DFT results

At the r²SCAN level, an O atom (bonded to 2 In and 2 Zn; 3.59 Å from the defect) at an O vacancy holding two H (charge 0; as two H on metals; the missing O was bonded to 1 In, 1 Ga and 2 Zn; nearest metals Ga at 1.8 Å, Zn at 2.0 Å, In at 2.2 Å, Zn at 2.3 Å and In at 3.6 Å) in amorphous InGaZnO4 (cooled at 270 K/ps) (remark: such values missed their lab check; a learned potential made the glass) shows a quadrupole coupling C_Q of ¹⁷O of 3.24 MHz and a field-gradient asymmetry η of 0.63.
At the RPBE-D3(0) on r²SCAN+rVV10 geometries level, a single H₂S molecule on suspended graphene with one H-terminated nanopore (one six-atom ring missing, one H on each of 6 rim atoms) (remark: r2SCAN+rVV10 missed its lab check on the few such cases measured; partly strain, at r2SCAN+rVV10's lattice constant) shows an energy relative to the free gas (at the transition state for passing through) of 2.59 eV and a barrier to pass through the sheet from its physisorption well of 2.90 eV.
According to r²SCAN+rVV10, tetragonal P42/nmc Hf₀.₅Zr₀.₅O₂ with Al substituting 6.25% of the cation sites and charge-compensating vacancies on 1.56% of the O sites (film constrained in plane to the (111) net of the polar phase, biaxially strained by 0%, own lowest-energy orientation, alloy modeled by one Hf₁₅Zr₁₅Al₂O₆₃ SQS) (remark: not checked against measurements; the tetragonal cell is distorted, and is tetragonal only on average) has a mean optical permittivity of 4.79.
According to r²SCAN ΔSCF on HSE06 geometries, an N atom (bonded to 1 H at 1.02 Å and 3 Si at 1.82 to 1.88 Å; 5.2 Å into the amorphous Si3N4 from the interface) in a stack of Si₃N₄/Si(111) interface (remark: atoms' shifts narrowly missed their lab check; one small model of the interface) has a core-level N 1s binding-energy shift (relative to the mean line inside the amorphous Si3N4) of 2.07 eV.
According to r²SCAN-D4//ωB97X-D3(BJ), the gas-phase dissociation Zr(OMe)3 → Zr(OMe)2 + OCH3 (remark: not checked against measurements; a ground state's spin is unsure) has a bond dissociation energy at 0 K of 5.03 eV.
At the PBE0-D3(BJ) on r²SCAN+rVV10 geometries level, the reaction P=O + H2O → P(OH)-OH of one molecule with one P=O bond in borophosphosilicate glass with a 3:2:14 molar ratio of boron to phosphorus to silicon (model composition Si₂₈B₆P₄O₇₅) (at one 1.45 Å bond picked as typical, with the attacked P bonded to O at 1.45, O at 1.57, O at 1.57 and O at 1.58 Å, and the double bond's O to P at 1.45 Å, the 2nd of 2 such) (remark: the same calculation in r2SCAN+rVV10 missed its lab check on reaction energies; the glass is a bond-switching model) shows a reaction energy (from the free gas and the empty glass, negative if favourable) of 0.05 eV.
According to LDA, scandium-doped wurtzite AlN (8.33% of cation sites) (0% biaxially strained (0001) film, disorder represented by a single Al₄₄Sc₄N₄₈ SQS, concerted polarization flip through the flat-layered hexagonal structure) has a spontaneous polarization (half the charge switched along c) of 130.1 μC/cm².
According to B2GP-PLYP-D3(BJ)//ωB97X-D3(BJ), the gas-phase dissociative electron attachment e⁻ + SH(OiPr) → S(OiPr)⁻ + H (remark: not checked against measurements) has a thermochemical threshold energy at 0 K of 1.54 eV.
At the harmonic transition-state theory on rev-vdW-DF2 level, O* + HCl* → Cl* + OH* on Rh(211) (remark: this method missed its lab check on barriers; a reactant or product has no intact minimum) shows a log10 of the backward rate constant in s⁻¹ (300 °C, per site at unit coverages) of -2.8.
According to rev-vdW-DF2, the band of the twist of CH2 bonded to two C (mixed with the twist of CH2 bonded to C and Si; one mode per cell) at the reacting site after the step Si-H* + Si(nPr)Cl3 → Si-Si(nPr)Cl2* + HCl on dimerized Si(100) slab (2×1 reconstruction, one terminal H per dimer atom) (simulation cell of 1.2 nm²) (remark: not checked against measurements; the product may have lower forms) has an infrared intensity (per cell, field normal to the surface) of 0.2 km/mol.
At the B2GP-PLYP-D3(BJ)//ωB97X-D3(BJ) level, the gas-phase dissociative electron attachment e⁻ + TiCp2 → TiCp⁻ + Cp (remark: not checked against measurements; a ground state's spin is unsure) shows a thermochemical threshold energy at 0 K of 4.46 eV.
According to LDA, wurtzite AlN with 16.7% Be and 16.7% Hf on the cation sublattice (stress-free, Al₃₂Be₈Hf₈N₄₈ SQS supercell, one configuration, monodomain) (remark: not checked against measurements) has a piezoelectric constant e33 of 2.64 C/m², a piezoelectric constant e31 of -0.64 C/m², a piezoelectric constant e15 of -0.21 C/m² and a piezoelectric constant e31,f of a clamped film of -2.03 C/m².